Computed values

crystal, space group, system, method, result
BeY6I12, R-3, -, HSE, computed band gap 1.0 eV
9R-barium manganite, R-3m, (20-25) face, r2SCAN+U, specific surface energy 1.0 J m-2
Be2PtS3, P-4m2, -, HSE, computed E_g^dir 2.45 eV; bandgap calculated with spin–orbit coupling (SOC) 2.27 eV; decomposition energy (negative if stable) 12 meV/atom
HfRaTe3, Pnma, -, r2SCAN+rVV10, incompressibility 50 GPa